Simulation summary

Cu2ScInO2Te2 (P4mm), at 10 GPa by r2SCAN meta-GGA => volume 16 Å³/atom
Ga2AlNP2 (Imm2), -3% biaxial strain in the (001) plane by SCAN => theoretical smallest direct gap 0.368 eV
CuRu2W (Fm-3m) by HSEsol => theoretical band gap 0.0 eV
NaGeCl3 (R3c), +2.25% biaxial strain in the (0001) plane by r2SCAN meta-GGA => static dielectric constant 5